Calculated properties

compound, space group, case, functional, remark, substitutional energy [eV]
cubic Fe4MoTa, F-43m, "point defect Mn_Mo, substituted fraction x = 1/4", DFT-PBEsol, -, 0.34
hexagonal Co3MnHf2, P63/mmc, "point defect Zr_Hf, substituted fraction x = 1/12", SOGGA, not the ground state; doubtful: it includes the strain energy of another functional's geometry, 0.23
tetragonal Pd6MoMg, P4/mmm, "point defect Li_Pd (next to 4 Mo and 8 Pd), substituted fraction x = 1/24", DFT-PBEsol, -, 0.28
triclinic Sn3Si5C6Ge2, P1, "point defect B_C (site 4 of 6), substituted fraction x = 1/12", DFT-HSE06, doubtful, -0.85